We ran r²SCAN+rVV10//rev-vdW-DF2 on Ir(acac)(CO)2 on the H-precovered Ir(211) slab, 5.5 H nm⁻² (1.82 nm² cell, acac: acetylacetonate) (remark: the same calculation in rev-vdW-DF2 missed its lab check on clean surfaces; an adsorbed state may be short-lived) and found that its E_ads (negative if bound) is -3.56 eV and its E_ads − E_ads(clean surface), positive if weaker is 1.54 eV.
We ran r²SCAN+rVV10//rev-vdW-DF2 on Ru(dmpd)2 adsorbed on Ru(10-15) precovered with 1.2 dmpd per nm² (1.69 nm² cell, dmpd: 2,4-dimethylpentadienyl) (remark: the same calculation in rev-vdW-DF2 missed its lab check on clean surfaces; an adsorbed state may be short-lived) and found that its E_ads (negative if bound) is -3.63 eV and its E_ads − E_ads(clean surface), positive if weaker is 1.71 eV.
We ran rev-vdW-DF2//r²SCAN+rVV10 on Zr(NMe2)4 adsorbed on β-Si3N4(0001) with 6.0 OH and 6.0 NH per nm² (molecular adsorbate, areal density 0.67 nm⁻²) (remark: not checked against measurements; the surface is metastable, as it has a lower form; at best metastable, as a reacted form is lower in r2SCAN+rVV10) and found that its adsorption energy E_ads (negative = exothermic) is -0.91 eV.
We ran rev-vdW-DF2//r²SCAN+rVV10 on W(NtBu)2(NMe2)2 adsorbed on bare GaN(10-10) (coverage 0.55 per nm², intact) (remark: not checked against measurements) and found that its adsorption energy E_ads (negative = exothermic) is -3.52 eV.
We ran HSE06-D3//r²SCAN+rVV10 on C2H4 adsorbed on Ge(100)-(2×1), with one OH and one H on each dimer, and every OH on the same side of the row (coverage 0.78 per nm², intact) (remark: not checked against measurements; at best metastable, as a reacted form is lower in r2SCAN+rVV10) and found that its adsorption energy E_ads (negative = exothermic) is -0.33 eV.
When HI adsorbed on Rh(111) with an Cl precoverage of 6.0 nm⁻² (supercell area of 1.01 nm²) is calculated with RPBE//rev-vdW-DF2 (remark: the same calculation in rev-vdW-DF2 missed its lab check on clean surfaces), the E_ads (negative if bound) is -0.01 eV.
When NO on the mixed silicon/titanium-terminated Ti5Si3 (0001) surface is calculated with rev-vdW-DF2 (remark: this method missed its lab check; the program warned about an electronic state), the E_ads (negative if bound) is -4.75 eV and the reaction energy to form it from the gases NH3, H2O and H2 is -0.54 eV.